Calculated properties

PBE gives hcp indium a volumetric mass density of 6.860 g/cm³, a mean nearest-neighbour (NN) spacing of 3.355 Å, a lattice parameter along the a axis of 3.446 Å, a c-axis lattice parameter of 5.404 Å and a shortest In nearest-neighbor distance of 3.355 Å. Measurements on In (face-centred tetragonal, I4/mmm) find a density of 7.31 g/cm³ (293 K).

PBEsol predicts that PrPt4In [F-43m, cubic] (biaxial ε_∥ = +0.5%, (001) plane) has a volumetric mass density of 15.79 g/cm³, a mean nearest-neighbour (NN) spacing of 2.819 Å, a minimum distance from Pr to its nearest neighbors of 3.130 Å, a longest center-to-vertex distance in the Pr coordination polyhedron of 3.283 Å and a lattice strain perpendicular to the (001) planes of -0.564 %.

PBE predicts that Rb4VS4 [P-43m, cubic] (biaxial ε_∥ = -1%, (110) plane) has a volumetric mass density of 2.901 g/cm³, a mean nearest-neighbour (NN) spacing of 2.727 Å, a minimum distance from V to its nearest neighbors of 2.248 Å, a longest center-to-vertex distance in the V coordination polyhedron of 2.248 Å and a lattice strain perpendicular to the (110) planes of 0.864 %.

r²SCAN predicts that PbIrPAs [P3m1, trigonal] has a volumetric mass density of 8.368 g/cm³, a mean nearest-neighbour (NN) spacing of 2.418 Å, a lattice parameter along the a axis of 3.730 Å, a c-axis lattice parameter of 8.320 Å and an average of the 4 shortest interatomic distances from the Ir site of 2.282 Å.

PBE gives WTeCrO9 [P3m1] a volumetric mass density of 5.281 g/cm³, a lattice parameter along the a axis of 5.320 Å, a c-axis lattice parameter of 6.511 Å and an average of the 6 shortest interatomic distances from the Cr site of 1.825 Å.

PBEsol predicts that BaHgO2 [R-3m] has a volumetric mass density of 6.602 g/cm³.

PBEsol gives AgGaSTe [R3m, rhombohedral] a volumetric mass density of 5.484 g/cm³, a mean nearest-neighbour (NN) spacing of 2.388 Å, a lattice parameter along the a axis of 4.188 Å and an average of the 3 shortest interatomic distances from the Ag site of 2.470 Å.

rev-vdW-DF2 gives Ge2SbAlSe5 [P3m1, trigonal] a volumetric mass density of 5.453 g/cm³, a mean nearest-neighbour (NN) spacing of 2.704 Å, a lattice parameter along the a axis of 3.903 Å, a c-axis lattice parameter of 15.90 Å and a mean radius of the first coordination shell around the selenium site of 2.785 Å.